Calculated properties

We ran GGA-PBEsol on Zr4ZnIn (C2/m, #12) and found that its density of states within about 0.2 eV of the Fermi level is 0.913 states/eV per atom, its shear modulus (Hill average) is 42.59 GPa, its Young's modulus (Hill average) is 112.3 GPa, its Poisson's ratio (Hill average) is 0.318, its longitudinal speed of sound in a polycrystal is 4.668 km/s and its transverse speed of sound in a polycrystal is 2.412 km/s.
When a 2D form of ZrSeTe is calculated with HSE, the electron affinity is 4.87 eV.
We ran r²SCAN on a (1 0 0)-oriented surface of IrCu (C2/m, #12) (4.3 Å film) and found that its density of states within about 0.2 eV of the Fermi level is 1.502 states/eV per atom.
We ran PET-OMat-S (machine-learned potential) on a neutral Mg vacancy in Mg3Hf3Zr (P63/m) (28-atom cell, from the pure elements) and found that its formation energy is 1.55 eV.